DFT results

At the RPBE level, cubic Laves phase Pt2Ca (remark: −1.32 eV on another face) shows an adsorption energy of H less that of CH3 by RPBE of -0.82 eV.